Ba$_{2}$SrZr$_{2}$PbO$_{9}$ (#164) by MACE-MPA-0 (machine-learned potential) (remark: doubtful: the cell and its end members may not have kept one structure) -> alloy formation enthalpy from the P$\bar{3}$m1 parent compounds Ba$_{3}$Zr$_{2}$PbO$_{9}$ and Sr$_{3}$Zr$_{2}$PbO$_{9}$ -1.054 meV/atom